With LAK, we obtain for the neutral H$_{\mathrm{i}}$ defect in ordered Ba$_{0.5}$Sr$_{0.5}$Mg$_{2}$ [F-43m] (24-atom cell, from the pure elements) (remark: doubtful: it includes the strain energy of another functional's geometry) a defect formation energy of -0.42 eV. Calculations on the neutral In$_{\mathrm{Ag}}$ defect in Ca$_{2}$AgIn [Fm-3m] (32-atom cell, from the pure elements) with PBEsol yield a defect formation energy of -0.54 eV. Calculations on the neutral V$_{\mathrm{S}}$ defect (site 3 of 4) in Cd$_{7}$S$_{4}$Se$_{3}$ [R3m] (42-atom cell, from the pure elements) with SevenNet-l3i5 (machine-learned potential) yield a defect formation energy of 2.68 eV. Calculations on the neutral H$_{\mathrm{i}}$ defect in Ag$_{2}$CuSnTe$_{4}$ [I-42m] (32-atom cell, from the pure elements) with HSE06 (remark: doubtful: it includes the strain energy of another functional's geometry) yield a defect formation energy of 0.24 eV. Calculations on a neutral Sc-on-Y antisite in YSc2Al3N6 [P-3m1] (48-atom cell, from the pure elements) with BLYP (remark: doubtful: it includes the strain energy of another functional's geometry) yield a defect formation energy of -1.44 eV. With rVV10, we obtain for the neutral S$_{\mathrm{Ge}}$ defect in PtGeS$_{2}$Se [C2/m] (30-atom cell, from the pure elements) a defect formation energy of 2.49 eV. Calculations on the neutral H$_{\mathrm{i}}$ defect in Cs$_{2}$KZrOF$_{5}$ [I4mm] (30-atom cell, from the pure elements) with PBEsol yield a defect formation energy of 1.93 eV. Calculations on a neutral Sr-site vacancy (site 2 of 2) in Sr₄AuN₂I [R3̄m] (32-atom cell, from the pure elements) with PET-OMat-S (machine-learned potential) yield a defect formation energy of 3.75 eV. With r2SCAN, we obtain for a neutral H interstitial in Ti2WGe2 [P4/mbm] (30-atom cell, from the pure elements) a defect formation energy of -0.31 eV. With LDA, we obtain for the neutral In$_{\mathrm{Sc}}$ defect in YSc$_{2}$InN$_{4}$ [Cmmm] (32-atom cell, from the pure elements) (remark: doubtful: it includes the strain energy of another functional's geometry) a defect formation energy of 4.37 eV. Calculations on a neutral C interstitial in Co8Ge [I4/mmm] (27-atom cell, Ge-rich) with r2SCAN+rVV10 yield a defect formation energy of 1.27 eV. Calculations on the neutral V$_{\mathrm{Zn}}$ defect in LiZn$_{2}$GaO$_{4}$ [I-42m] (32-atom cell, from the pure elements) with r2SCAN+D3(BJ) yield a defect formation energy of 6.46 eV. With PBEsol, we obtain for the neutral Zr$_{\mathrm{Ge}}$ defect in Zr$_{3}$Ge [P1] (32-atom cell, Zr-rich) a defect formation energy of 0.83 eV. Calculations on the neutral V$_{\mathrm{Tl}}$ defect in Tl$_{2}$HgSiSe$_{4}$ [I-42m] (32-atom cell, from the pure elements) with SOGGA yield a defect formation energy of 1.11 eV. Calculations on the neutral V$_{\mathrm{Ti}}$ defect in TiCo [Pnma] (32-atom cell, Co-rich) with r2SCAN+rVV10 yield a defect formation energy of 2.72 eV. With r2SCAN+rVV10, we obtain for the neutral Hf$_{\mathrm{Pd}}$ defect in Hf$_{2}$PdNi$_{3}$Al$_{2}$ [P3m1] (32-atom cell, from the pure elements) a defect formation energy of 3.07 eV. Calculations on the neutral V$_{\mathrm{Ta}}$ defect in ordered Ta$_{0.5}$Nb$_{0.5}$W [Fm-3m] (32-atom cell, from the pure elements) with r2SCAN yield a defect formation energy of 5.17 eV. Calculations on the neutral In$_{\mathrm{Au}}$ defect (next to 4 Ag and 4 In) in Au$_{3}$Ag$_{2}$In$_{4}$ [P3m1] (36-atom cell, from the pure elements) with r2SCAN+SOC (remark: doubtful: it includes the strain energy of another functional's geometry) yield a defect formation energy of 0.45 eV. Calculations on a neutral Cu vacancy (next to 1 Au, 1 Cu and 6 Sn) in Au2Cu3InSn6 [Cm] (36-atom cell, from the pure elements) with PBEsol yield a defect formation energy of 0.31 eV. Calculations on the neutral V$_{\mathrm{Ba}}$ defect in BaPtAl$_{2}$ [R3m] (32-atom cell, from the pure elements) with rev-vdW-DF2 (remark: doubtful: it includes the strain energy of another functional's geometry) yield a defect formation energy of 2.31 eV. With HSE06, we obtain for a neutral Ni interstitial in Ni2AuSn4 [R-3m] (28-atom cell, from the pure elements) (remark: doubtful: it includes the strain energy of another functional's geometry) a defect formation energy of -0.11 eV. With LDA, we obtain for the neutral V$_{\mathrm{Y}}$ defect in YScN$_{2}$ [R-3m] (28-atom cell, from the pure elements) (remark: doubtful: it includes the strain energy of another functional's geometry) a defect formation energy of 9.22 eV. With PET-OMAD-S (machine-learned potential), we obtain for the neutral V$_{\mathrm{Ru}}$ defect (site 1 of 2) in Ti$_{5}$Ru$_{4}$Ga [P4/mmm] (40-atom cell, from the pure elements) a defect formation energy of 2.89 eV. Calculations on the neutral V$_{\mathrm{Rh}}$ defect in ordered W$_{0.5}$Mo$_{0.5}$Rh [I4/mmm] (32-atom cell, from the pure elements) with PET-OMAD-S (machine-learned potential) yield a defect formation energy of 3.38 eV.